{"compound": "La2 Sb1 Sc1 Te6", "space_group": "Cm, monoclinic", "method": "HSE06+D3(BJ)", "V/N [Å3/atom]": 33}